First-principles data

Q: What does rev-vdW-DF2 give for Sn2CdGeO4 in Cm (under an applied pressure of 2 GPa)?
A: The volume is 15.3 Å3/atom.

Q: What does PBE+D3(BJ) give for Pt3HfS8 in C2/m?
A: The hole effective mass (harmonic mean over directions) is 0.961 m₀, the VRH shear modulus G is 25.31 GPa, the Young's modulus (Voigt–Reuss–Hill average) is 63.46 GPa and the ν_VRH is 0.254.

Task: estimate the r2SCAN result for HfTiO4 in P21 (+2% uniaxial strain along [001]).
Answer: volume 10.7 Å3/atom

Task: estimate the PBEsol+D3 result for an atomically thin sheet of Sb2Br2ClI3.
Answer: computed min. direct gap 2.453 eV

Q: What does MACE-MPA-0 (machine-learned potential) give for SnAl2PbO6 in R3?
A: The formation energy per atom is -2.21 eV/atom.

Q: What does GFN1-xTB (tight binding) give for Al4As3Sb in P3m1?
A: The volume is 22.5 Å3/atom.

Q: What does PBEsol give for pyrochlore Nb2Pb2O7 (-2.4% biaxial strain parallel to (001))?
A: The computed band gap is 0.97 eV.

Task: estimate the PBE result for RuTiO3 in R-3.
Answer: computed min. direct gap 0.431 eV

Q: What does LDA give for SnZnO2 in P4mm (remark: doubtful: it includes the strain energy of another functional's geometry)?
A: The formation energy per atom is -1.33 eV/atom.

Task: estimate the r2SCAN+D3(BJ) result for LuTaS2Se2 in Pm.
Answer: ⟨d⟩ from the Lu site to its 5 NNs 2.680 Å

Task: estimate the PBE result for A15 AuZr3.
Answer: computed band gap 0.00 eV
As measured, it has a band gap of 0 eV (a metal, no gap).

Q: What does LDA give for wurtzite AlAs in P63mc (+3% biaxial strain parallel to (0001), zero out-of-plane strain) (remark: doubtful)?
A: The direction-averaged optical dielectric constant is 9.831.
Experiment gives unstrained AlAs (zinc-blende, F-43m) an electronic permittivity of 8.2.